ordered Ta<sub>0.25</sub>Nb<sub>0.75</sub>NiGa (P-43m) by r²SCAN => E<sub>f</sub> -0.43 eV/atom
Pd<sub>6</sub>MgCa (P4/mmm) by PET-MAD-S 1.6 (machine-learned potential) (remark: without LO-TO splitting) => top zone-centre optical mode 255 cm⁻¹
TaNa<sub>3</sub>O<sub>4</sub> (C2/m) by r²SCAN (remark: doubtful) => hole eff. mass (directional harmonic avg.) 1.619 m₀
Zr<sub>3</sub>S<sub>2</sub>Se<sub>4</sub> (P-3m1), (0001) biaxial strain, ε = -2% by LDA => volume per atom 22.3 Å^3/atom
Zr<sub>4</sub>N<sub>3</sub> (Cmmm), at the lattice parameters of Ti<sub>4</sub>N<sub>3</sub> by r²SCAN => bulk resistivity at room temperature 16.9 μΩ cm
Ba<sub>4</sub>OSe<sub>3</sub> (R-3m) by LDA => conduction-band effective mass 0.41 m₀
beta-CdAg<sub>2</sub>I<sub>4</sub> (I-42m), (100)-plane biaxial strain: +2.4%, cell clamped out of plane by GFN1-xTB (tight binding) => computed bandgap energy 2.74 eV
Cd3Hg2S4Te (Imm2), -1.5% biaxial strain in the (100) plane by Stillinger-Weber (force field) (remark: without LO-TO splitting) => top zone-centre optical mode 380 cm⁻¹
Ta<sub>5</sub>Sc (Cmmm) by PBEsol (remark: without LO-TO splitting) => top zone-centre optical mode 230 cm⁻¹
NiAl4 (R-3m) by PBEsol (remark: without LO-TO splitting) => top zone-centre optical mode 333 cm⁻¹
SnInMg<sub>2</sub>Sr (I4mm) by PET-OMAD-S (machine-learned potential) => bulk modulus B<sub>0</sub> 38 GPa
AlGa2Ge (P4/mmm) by PBEsol => volume per atom 17.5 Å^3/atom
ordered W<sub>0.5</sub>Mo<sub>0.5</sub>SSe (P-6m2) by SCAN => hole eff. mass (directional harmonic avg.) 0.769 m₀
Ni2In-type SrF<sub>2</sub> (P6<sub>3</sub>/mmc) by r²SCAN => density 4.965 g/cm3, avg. NN distance r<sub>NN</sub> 2.517 angstrom, a-axis lattice constant 4.135 angstrom, lattice parameter c 5.674 angstrom, closest interatomic contact involving strontium 2.387 angstrom [measured: SrF2 (fluorite, Fm-3m): density 4.277 g/cm³ (from X-ray cell)]
BiSnAg<sub>4</sub> (F-43m) by HISS => wavenumber of the lowest-lying optical phonon at the Brillouin zone centre (negative if imaginary) 15.88 cm⁻¹
Ba<sub>4</sub>PTe<sub>2</sub>I (I4/mmm) by LDA => conduction-band effective mass 0.29 m₀
TiRhPt (P63/mmc) by PBEsol => E<sub>f</sub> -0.81 eV/atom
Au<sub>2</sub>LaSrP<sub>2</sub> (P-3m1), uniaxially strained by -1.2% along [11-20] by r²SCAN (remark: without LO-TO splitting) => top zone-centre optical mode 250 cm⁻¹
HOF (P2<sub>1</sub>2<sub>1</sub>2<sub>1</sub>), P = 4 GPa by MACE-MPA-0+D3(BJ) (machine-learned potential) (remark: doubtful: it relaxed to a cell whose proportions differ from the given one's by over 8%) => volume per atom 8.7 Å^3/atom
ordered TiS<sub>1.25</sub>Te<sub>0.75</sub> (P3m1), uniaxially strained by -1.2% along [11-20] by HSE06+D3(BJ) => near-Fermi-level density of states (DOS, window half-width ≈ 0.4 eV) 0.305 states/eV per atom, strain energy E<sub>s</sub> 0.734 meV/atom, uniaxial stress (tension positive) -1.079 GPa
K2ScSbTe3S (Pm), +1.2% uniaxial strain along [001] by PBEsol => static relative permittivity 21.7
rock-salt PbSe, uniaxially strained by -1.2% along [111] by HSE06 => computed E<sub>g</sub>^dir 0.763 eV, strain energy E<sub>s</sub> 0.665 meV/atom, uniaxial stress (tension positive) -0.598 GPa [measured: unstrained PbSe (rocksalt, Fm-3m): smallest direct gap 0.29 eV (300 K, direct)]
In<sub>3</sub>Nb<sub>5</sub> (Cmmm) by rSCAN => computed bandgap energy 0.00 eV
Sc<sub>2</sub>Ba<sub>2</sub>P<sub>2</sub>O (I4/mmm) by PBEsol => stiffness matrix element C33 18.63 GPa, stiffness matrix element C44 8.27 GPa, Poisson's ratio ν<sub>H</sub> in the Hill approximation 0.221